DFT results

fluorine-functionalized amorphous Al2O3 at a coverage of 7.2 F/nm², reaction F* + HfCl4 → Cl* + HfFCl3, 1.11 nm² supercell; r²SCAN+rVV10 (remark: one patch of a glass that a learned potential made; other bonds change too; the slab has a lower form); length of the new Cl-Al bond in the product: 2.11 Å
a-In–Ga–Zn–O with cation ratio In:Ga:Zn = 10:1:1, Ga atom (bonded to 5 O; 3.44 Å from the defect) at interstitial H (charge +1; as a hydroxyl; nearest metals Zn at 2.2 Å, In at 2.5 Å, In at 2.6 Å, In at 2.7 Å and In at 2.9 Å); r²SCAN (remark: not checked against measurements; a learned potential made the glass; without the cell's charged background, about 0.2 eV higher per unit of positive charge; with the core hole its sign may differ); initial-state Ga 1s binding-energy shift (relative to its element's mean in the defect-free film): -0.28 eV; initial-state Ga 1s binding-energy shift (relative to the same atom without the defect): 0.06 eV
hydrogenated silicon nitride glass (SiN:H, H atomic fraction 20%) represented by Si44N62H26, one NO molecule, single-cell bottleneck, center-to-nearest-atom distance 1.28 Å in the pristine glass, closest approach 2.04 Å between O and H; transition-state theory on r²SCAN+rVV10 (remark: not checked against measurements; the glass is a bond-switching model; the search can miss sites where the gas takes an electron or reacts; for the intact gas, which may also react with the glass; the gas reacts beyond the saddle; uncertain by an order of magnitude or more; a real film may be far more permeable); log10 of the permeability in mol/(m s Pa) (that cell's, dilute gas, 25 °C): -60.2; log10 of the permeability in mol/(m s Pa) (that cell's, dilute gas, 200 °C): -43.8; log10 of the permeability in mol/(m s Pa) (that cell's, dilute gas, 400 °C): -35.4
H interstitial in amorphous In-Ga-Zn-O (In:Ga:Zn = 1:3:2), independent structural model 3 with 168 atoms; DD-PBE0 + transition-state theory with r²SCAN prefactors (remark: a learned potential made the glass; the activation energy is too high, to judge by measurements); log10 of the defect's diffusivity in cm²/s (charge +1, at 100 °C): -24.7; log10 of the defect's diffusivity in cm²/s (charge +1, at 200 °C): -19.8; log10 of the defect's diffusivity in cm²/s (charge +1, at 300 °C): -16.6; log10 of the defect's diffusivity in cm²/s (charge +1, at 400 °C): -14.3
W(110) (clean surface), C atom (in C8H8O2Ru; bonded to O and Ru, and to 3 W of the surface; one of 2 alike) of reacted tricarbonyl(1,3-cyclohexadiene)ruthenium (split into C8H8O2Ru (on W) and CO (on W)), surface coverage 0.88 nm⁻²; RPBE ΔSCF on r²SCAN+rVV10 geometries (remark: not checked against measurements; other products may be lower); core-level C 1s binding-energy shift (relative to C bonded to O and Ru in gaseous Ru(chd)(CO)3, after adding the adsorbate-free surface's work function): -3.45 eV
monoclinic HfO2(010) between Mo(110) electrodes, O atom (bonded to 3 Hf at 2.02 to 2.17 Å; 4.4 Å into the monoclinic HfO2(010) from the electrode's outer plane) in a stack; r²SCAN (remark: one small model of the interface); Bader charge of O (ground state): -1.33 e; gain of electrons on the atom with a core hole (in the bands within about 1 eV of the Fermi level): 0.00
ZrAl3(103) surface (I4/mmm, No. 139), outer planes as cut: Al/Zr/Al/Al at depths of 0.0/0.5/0.8/1.2 Å, axes: 4.0 × 4.0 × 17.3 Å; rev-vdW-DF2 (remark: not checked against measurements); work function: 4.4 eV; vs experiment: ZrAl3 (phase not stated): work function 3.31 eV (1400 K, approximate)
amorphous ternary oxide containing indium and gallium in a mole ratio of 1 to 1, O atom (bonded to 1 In and 2 Ga; 2.96 Å from the defect) at an O vacancy holding two H (charge +2; as one H on metal and a hydroxyl; the missing O was bonded to 1 In and 2 Ga; nearest metals Ga at 1.6 Å, In at 2.1 Å, Ga at 2.7 Å, Ga at 3.0 Å and In at 3.2 Å); r²SCAN (remark: not checked against measurements; a learned potential made the glass; without the cell's charged background, about 0.2 eV higher per unit of positive charge; with the core hole its sign may differ); initial-state O 1s binding-energy shift (relative to its element's mean in the defect-free film): -0.22 eV; initial-state O 1s binding-energy shift (relative to the same atom without the defect): 0.14 eV